Calculated properties

pristine GaAs (110) facet, surface Ga atom (bonded to 3 As, and to O of the adsorbate; 0.5 Å below the adsorbate-free surface's top heavy atom) beside intact adsorbed MeOH, surface coverage 0.74 nm⁻² by r2SCAN+rVV10 → minimum Ga–As bond length 2.43 angstrom, Ga-As bond length (max) 2.45 angstrom, Ga–O bond length to the adsorbate 2.09 angstrom